Computed values

A neutral vacant lead site (VPb) (site 2 of 4) in ordered Pb2SnS1.5Se1.5 in Pmm2, No. 25 (24-atom supercell) was studied in r2SCAN meta-GGA, where its mean outward shift of the defect site's first shell of neighbours equals 0.083 Å and its largest shift of a host atom equals 0.268 Å. Within DFT (PBEsol), a neutral vacant antimony site (VSb) in Heusler MnNi2Sb in Fm-3m, No. 225 (32-atom supercell) is found to have a mean outward shift of the defect site's first shell of neighbours of -0.205 Å and a largest shift of a host atom of 0.205 Å. A neutral vacant gold site (VAu) (next to 2 Au, 4 Mg and 6 Pd) in Mg2Pd5Au5 in C2/m, No. 12 (36-atom supercell) was studied in r2SCAN meta-GGA, where its mean outward shift of the defect site's first shell of neighbours equals -0.056 Å and its largest shift of a host atom equals 0.126 Å. Within r2SCAN meta-GGA, a neutral vacant aluminum site (VAl) (site 2 of 5) in ordered Ga0.375Al0.625As0.875Sb0.125 in Cm, No. 8 (32-atom supercell) is found to have a mean outward shift of the defect site's first shell of neighbours of -0.318 Å and a largest shift of a host atom of 0.772 Å. A neutral vacant barium site (VBa) (next to 7 Zn) in Ba4AgZn3 in Pmm2, No. 25 (32-atom supercell) was studied in r2SCAN meta-GGA, where its mean outward shift of the defect site's first shell of neighbours equals 0.097 Å and its largest shift of a host atom equals 0.275 Å. Within r2SCAN meta-GGA, a neutral iron-on-niobium antisite (FeNb) in FeNbF6 in Fm-3m, No. 225 (32-atom supercell) is found to have a mean outward shift of the defect site's first shell of neighbours of 0.048 Å and a largest shift of a host atom of 0.048 Å. Within r2SCAN meta-GGA, a neutral vacant antimony site (VSb) (next to 1 Ga and 3 In) in ordered In0.75Ga0.25P0.5Sb0.5 in Pm, No. 6 (32-atom supercell) is found to have a mean outward shift of the defect site's first shell of neighbours of -0.232 Å and a largest shift of a host atom of 0.894 Å. Within r2SCAN meta-GGA, a neutral Ta-on-Ti antisite in Ti2TaSn in P4/mmm (32-atom cell) is found to have a mean outward shift of the defect site's first shell of neighbours of 0.002 Å and a largest shift of a host atom of 0.031 Å. Within DFT (PBEsol), a neutral Pt vacancy (4-fold site) in PtPdSi in Cm (27-atom cell) is found to have a mean outward shift of the defect site's first shell of neighbours of -0.067 Å and a largest shift of a host atom of 0.366 Å. A neutral vacant platinum site (VPt) (site 2 of 3) in ordered SrPt2Ga0.5Al1.5 in P-4m2, No. 115 (30-atom supercell) was studied in r2SCAN meta-GGA, where its mean outward shift of the defect site's first shell of neighbours equals -0.094 Å and its largest shift of a host atom equals 0.128 Å. A neutral vacant zirconium site (VZr) in Zr2Pd9Cu in P4/mmm, No. 123 (24-atom supercell) was studied in r2SCAN meta-GGA, where its mean outward shift of the defect site's first shell of neighbours equals -0.028 Å and its largest shift of a host atom equals 0.165 Å. Within r2SCAN meta-GGA, a neutral vacant silicon site (VSi) (next to 2 Ge and 2 Si) in ordered Si0.5Ge0.5 in R3, No. 146 (32-atom supercell) is found to have a mean outward shift of the defect site's first shell of neighbours of -0.353 Å and a largest shift of a host atom of 1.264 Å. A neutral vacant gallium site (VGa) in Zr4GaN3 in P6_3/mmc, No. 194 (48-atom supercell) was studied in r2SCAN meta-GGA, where its mean outward shift of the defect site's first shell of neighbours equals -0.021 Å and its largest shift of a host atom equals 0.085 Å. Within r2SCAN meta-GGA, a neutral rhodium-on-germanium antisite (RhGe) in Rh2Ga2Ge in P-3m1, No. 164 (30-atom supercell) is found to have a mean outward shift of the defect site's first shell of neighbours of 0.112 Å and a largest shift of a host atom of 0.203 Å. Within r2SCAN meta-GGA, a neutral vacant antimony site (VSb) (next to 4 In) in In5GaAs3Sb3 in Cm, No. 8 (36-atom supercell) is found to have a mean outward shift of the defect site's first shell of neighbours of -0.207 Å and a largest shift of a host atom of 0.686 Å. A neutral vacant arsenic site (VAs) (site 1 of 5) in ordered Ga0.75Al0.25P0.375As0.625 in Pm, No. 6 (32-atom supercell) was studied in r2SCAN meta-GGA, where its mean outward shift of the defect site's first shell of neighbours equals -0.188 Å and its largest shift of a host atom equals 0.757 Å. A neutral vacant nickel site (VNi) (site 2 of 5) in Fe4CoNi11 in C2/m, No. 12 (48-atom supercell) was studied in DFT (PBEsol), where its mean outward shift of the defect site's first shell of neighbours equals -0.026 Å and its largest shift of a host atom equals 0.067 Å. Within r2SCAN meta-GGA, a neutral nickel-on-aluminum antisite (NiAl) (site 3 of 9) in Pt5NiAl9 in P3m1, No. 156 (45-atom supercell) is found to have a mean outward shift of the defect site's first shell of neighbours of -0.036 Å and a largest shift of a host atom of 0.108 Å. Within r2SCAN meta-GGA, a neutral vacant zinc site (VZn) in ordered Mg0.25Cd0.5Zn0.25Se in P-42m, No. 111 (32-atom supercell) is found to have a mean outward shift of the defect site's first shell of neighbours of -0.049 Å and a largest shift of a host atom of 0.072 Å. A neutral vacant gallium site (VGa) in ordered Ga0.25Al0.75As0.25Sb0.75 in Amm2, No. 38 (32-atom supercell) was studied in r2SCAN meta-GGA, where its mean outward shift of the defect site's first shell of neighbours equals -0.122 Å and its largest shift of a host atom equals 0.285 Å. A neutral Pb vacancy (4-fold site) in PbZnS2 in P3m1 (32-atom cell) was studied in r2SCAN+D3(BJ), where its mean outward shift of the defect site's first shell of neighbours equals -0.044 Å and its largest shift of a host atom equals 0.256 Å. A neutral vacant antimony site (VSb) (site 6 of 6) in InAl5Sb6 in Pm, No. 6 (48-atom supercell) was studied in r2SCAN meta-GGA, where its mean outward shift of the defect site's first shell of neighbours equals -0.223 Å and its largest shift of a host atom equals 0.937 Å. Within r2SCAN+rVV10, a neutral O vacancy in MnS2O6F2 in P-3 (33-atom cell) is found to have a mean outward shift of the defect site's first shell of neighbours of -0.284 Å and a largest shift of a host atom of 0.506 Å. Within r2SCAN meta-GGA, a neutral Ga vacancy (9-fold site) in Ag6InGa8 in R-3 (30-atom cell) is found to have a mean outward shift of the defect site's first shell of neighbours of -0.078 Å and a largest shift of a host atom of 0.280 Å. Within r2SCAN meta-GGA, a neutral vacant iridium site (VIr) (next to 10 Ir and 2 Si) in Ir7Si in Fm-3m, No. 225 (32-atom supercell) is found to have a mean outward shift of the defect site's first shell of neighbours of -0.035 Å and a largest shift of a host atom of 0.126 Å. Within HSE06 hybrid DFT, a neutral Br vacancy in CuGaBr4 in I-4 (30-atom cell) is found to have a mean outward shift of the defect site's first shell of neighbours of 0.317 Å and a largest shift of a host atom of 0.773 Å. A neutral vacant phosphorus site (VP) (site 3 of 4) in In5AlP6 in Pmm2, No. 25 (24-atom supercell) was studied in r2SCAN meta-GGA, where its mean outward shift of the defect site's first shell of neighbours equals -0.241 Å and its largest shift of a host atom equals 0.432 Å. Within r2SCAN meta-GGA, a neutral vacant sulfur site (VS) (next to 3 La and 3 Y) in La3Y5S8 in R-3m, No. 166 (32-atom supercell) is found to have a mean outward shift of the defect site's first shell of neighbours of 0.020 Å and a largest shift of a host atom of 0.034 Å. A neutral vacant oxygen site (VO) (site 2 of 4) in body-centered tetragonal NbO2 in I4_1/a, No. 88 (48-atom supercell) was studied in r2SCAN meta-GGA, where its mean outward shift of the defect site's first shell of neighbours equals -0.130 Å and its largest shift of a host atom equals 0.400 Å. Within HSE06 hybrid DFT, a neutral O vacancy (site 1 of 8) in TiGeO4 in Cm (36-atom cell) is found to have a mean outward shift of the defect site's first shell of neighbours of -0.003 Å and a largest shift of a host atom of 0.822 Å. A neutral indium-on-arsenic antisite (InAs) in ordered In0.5Ga0.5As0.25Sb0.75 in Amm2, No. 38 (32-atom supercell) was studied in r2SCAN meta-GGA, where its mean outward shift of the defect site's first shell of neighbours equals 0.113 Å and its largest shift of a host atom equals 0.148 Å. A neutral vacant nickel site (VNi) (site 1 of 3) in FeNi7 in P4/mmm, No. 123 (32-atom supercell) was studied in r2SCAN meta-GGA, where its mean outward shift of the defect site's first shell of neighbours equals -0.028 Å and its largest shift of a host atom equals 0.070 Å.